{"compound": "orthorhombic distrontium silicide", "method": "hybrid DFT (HSE06)", "calculated energy gap [eV]": 0.79}
{"compound": "dithallium tritelluride", "space_group": "C2/c", "method": "hybrid DFT (HSE06)", "calculated energy gap [eV]": 1.10, "measured": "band gap = 0.7 eV"}
{"compound": "CdMgTe4Zn2", "space_group": "I-4", "method": "DFT (r2SCAN)", "calculated energy gap [eV]": 1.89}
{"compound": "scheelite-type calcium selenate", "method": "hybrid DFT (HSE06)", "calculated energy gap [eV]": 5.82}